Simulation summary

mBJ predicts that CdZnS2 (R3m) has a hole conductivity effective mass (directional harmonic mean) of 0.604 m₀. DFT-r2SCAN gives ordered Rb₀.₅K₀.₅CuC₂ (Pmmm) (superlattice, 2/2 stacking) a hole conductivity effective mass (directional harmonic mean) of 1.280 m₀ and a median of the energy distribution of optical transitions of 4.413 eV. DFT-HSE06 gives ordered MgGe₀.₅Si₀.₅N₂ (I-4) (remark: doubtful) a hole conductivity effective mass (directional harmonic mean) of 1.352 m₀. MS0 gives KInAs (C2/m) a hole conductivity effective mass (directional harmonic mean) of 0.776 m₀. PBEsol+D3(BJ) predicts that zinc(II) selenide has a hole conductivity effective mass (directional harmonic mean) of 0.228 m₀. When ZnSe (F-43m) is measured, the hole mass is 0.6 m_e (density-of-states). DFT-r2SCAN predicts that TiSnS4 (I-4) (1 + 1 superlattice) has a hole conductivity effective mass (directional harmonic mean) of 0.942 m₀. DFT-PBEsol predicts that AgFeCl3I (P1) has a hole conductivity effective mass (directional harmonic mean) of 1.068 m₀ and a maximum local spin moment of 3.573 μ_B. DFT-r2SCAN gives yttrium tantalate (Cmc2₁) a hole conductivity effective mass (directional harmonic mean) of 2.110 m₀. MVS gives BaSbO₃ (C2/m) (remark: doubtful) a hole conductivity effective mass (directional harmonic mean) of 0.660 m₀. DFT-r2SCAN predicts that KAu2P (I-42d) has a hole conductivity effective mass (directional harmonic mean) of 0.311 m₀. rev-vdW-DF2 predicts that LuScH₂Br₄ (P-3m1) (superlattice, 2/2 stacking) has a hole conductivity effective mass (directional harmonic mean) of 1.989 m₀. mBEEF gives 3R-silver indium oxide (remark: doubtful) a hole conductivity effective mass (directional harmonic mean) of 1.371 m₀. DFT-r2SCAN predicts that cassiterite (stannic oxide) has a hole conductivity effective mass (directional harmonic mean) of 1.426 m₀. AK13 predicts that ordered Cd₀.₅Hg₀.₅Se₀.₂₅Te₀.₇₅ (P3m1) (superlattice, 2/2 stacking) has a hole conductivity effective mass (directional harmonic mean) of 0.204 m₀. LAK gives ordered Hf₀.₅Zr₀.₅S₀.₅Se₁.₅ (Pm) a hole conductivity effective mass (directional harmonic mean) of 0.632 m₀. rev-vdW-DF2 predicts that PbSnTeSe (Cm) has a hole conductivity effective mass (directional harmonic mean) of 0.164 m₀. DFT-r2SCAN gives Cu2C2N2SeS (P3m1) (2 + 2 superlattice) a hole conductivity effective mass (directional harmonic mean) of 0.698 m₀. HSE06+D3 gives In₂SeSH₂ (Pm) (superlattice, 2/2 stacking) a hole conductivity effective mass (directional harmonic mean) of 2.661 m₀. r2SCAN+rVV10 predicts that RbTlF₂ (Amm2) (superlattice, 1/1 stacking) (remark: doubtful) has a hole conductivity effective mass (directional harmonic mean) of 0.738 m₀. DFT (LDA) predicts that Ca2Sn4Se3S3 (P2/c) (2 + 2 superlattice) (remark: doubtful: the gap is so narrow that the bands may be inverted) has a hole conductivity effective mass (directional harmonic mean) of 0.132 m₀. DFT-PBEsol gives CsBaSb (P6₃/mmc) a hole conductivity effective mass (directional harmonic mean) of 0.134 m₀, a Hill shear modulus of 16.31 GPa, a polycrystalline Young's modulus (Hill) of 39.71 GPa, a C11 of 47.16 GPa, a C12 of 18.26 GPa and a C13 of 10.70 GPa. r2SCAN+D3(BJ) gives Zn2SeS (P-4m2) (1 + 1 superlattice) a hole conductivity effective mass (directional harmonic mean) of 0.362 m₀. DFT-HSE06 gives ordered AgAl₀.₅Ga₀.₅S₂ (P3m1) (superlattice, 2/2 stacking) a hole conductivity effective mass (directional harmonic mean) of 0.651 m₀. AM05 gives LiNaTa2Se6 (Amm2) a hole conductivity effective mass (directional harmonic mean) of 0.821 m₀.